Simulation summary

Within DFT (LDA), neutral Si on the Sn site (next to 1 C) in Sn2Si4C3Ge3 in Pm, No. 6 (cell size N_atoms = 24) is found to have a density of states within about 0.4 eV of the Fermi level of 0.224 states/eV per atom. Cd replacing Al (site 3 of 3) in Sc2InAl3N6 in Pmm2, No. 25 (1 out of 12) was studied in DFT-PBEsol (remark: doubtful: the moment doesn't fit the electron count, so bands are partly filled on this k-mesh), where its net spin moment of the cell equals 0.778 μB and its largest spin moment on one atom equals 0.121 μB. TiMn2O6 in P-31m, No. 162 was studied in r2SCAN+rVV10 (remark: not the ground state), where its calculated widest gap near the Fermi level equals 1.486 eV and its calculated gap between filled and empty levels equals 1.486 eV. Within vdW-DF2, Sc3Cu3Se4S2 in Cm is found to have an energy of mixing from ScCuSe2 and ScCuS2 in the P3m1 structure of 3.891 meV/atom. Within DFT-HSE06, a neutral O interstitial in Zr8C4O in P-4m2, No. 115 (cell size N_atoms = 26) is found to have a density of states within about 0.4 eV of the Fermi level of 0.394 states/eV per atom. Within DFT-HSE06, Be3HgS4 in P-43m is found to have a bulk modulus of 87 GPa. Within DFT-PBEsol, LaGa2Al4 in Cmmm, No. 65 is found to have a volume of 19 Å³ per atom. Within DFT-PBEsol, the (100) face of Yb3Co in Pnma, No. 62 (3.6 Å thin film) is found to have a net magnetic moment of 0.2 μB per atom. Ir replacing Co in CoSi4 in P3121, No. 152 (1 out of 6) was studied in vdW-DF-cx, where its density of states within about 0.4 eV of the Fermi level equals 0.228 states/eV per atom. The (100) face of CoPdNi in C2/m, No. 12 (15.9 Å thin film) was studied in DFT-r2SCAN, where its calculated band gap equals 0.0 eV. Within r2SCAN+SOC, the (10-10) face of LaCuGa in P-62m, No. 189 (12.2 Å thin film) (remark: doubtful: it includes the strain energy of another functional's geometry) is found to have a surface energy of 1.1 J/m². Within DFT-PBEsol, a neutral missing Tl atom in ThTl2F6 in P-62m, No. 189 (27-atom supercell, referenced to the pure elements) is found to have a formation energy of 3.0 eV. Within rev-vdW-DF2, Ta substituting for Nb in ZrNbAlC in P63mc (1 in 8) (remark: doubtful: it includes the strain energy of another functional's geometry) is found to have a substitution energy of -0.1 eV. Within WC, a neutral missing Sc atom in L12 scandium trialuminide in Pm-3m, No. 221 (cell size N_atoms = 32) is found to have a density of states within about 0.4 eV of the Fermi level of 0.353 states/eV per atom. Within DFT-r2SCAN, a neutral missing Te atom (site 3 of 6) in Cd7STe6 in R3m, No. 160 (cell size N_atoms = 42) is found to have a mean outward shift of the defect site's first shell of neighbours of -0.155 Å and a largest shift of a host atom of 1.144 Å. W substituting for Nb (site 3 of 3) in a sheet of Nb3ReSe8 (1 in 9) was studied in DFT-PBEsol, where its density of states within about 0.4 eV of the Fermi level equals 0.405 states/eV per atom, its net spin moment of the cell equals 0.000 μB and its largest spin moment on one atom equals 0.000 μB. Within DFT-HSE06, LaAuSTe in Pbcm, No. 57 is found to have a calculated widest gap near the Fermi level of 1.174 eV and a calculated gap between filled and empty levels of 1.174 eV. The (010) face of sodium cyanamide in C2/m, No. 12 (9.9 Å thin film) was studied in HISS, where its calculated smallest direct gap equals 4.440 eV. Within DFT-HSE06, the (100) surface of Hf2TiGe2 in P4/mbm (10.3 Å film) (remark: doubtful: it includes the strain energy of another functional's geometry) is found to have a surface energy of 2.4 J/m². Within DFT-PBEsol, Br replacing Se in Cu3AsSe4 in P-43m, No. 215 (1 out of 16) is found to have a substitution energy of -0.3 eV. P replacing Te in Cd4S3Te in Cm, No. 8 (1 out of 4) was studied in DFT-r2SCAN (remark: doubtful), where its substitution energy equals 1.4 eV. A 2D slab of sodium tin tribromide in Cmc21, No. 36 (1 ML) was studied in PET-OMat-S (machine-learned potential) (remark: doubtful: it includes the strain energy of another functional's geometry), where its formation energy equals -1.2 eV per atom. Within DFT-HSE06, a (001) thin film of Ir2Rh (around 11 angstroms thick, outermost rhodium swapped out for gold) is found to have a work function of 5.6 eV. Within BEEF-vdW, neutral Ca on the Ni site in CaNi4Au8 in C2/m, No. 12 (26-atom supercell, referenced to the pure elements) (remark: doubtful: it includes the strain energy of another functional's geometry) is found to have a formation energy of 0.5 eV.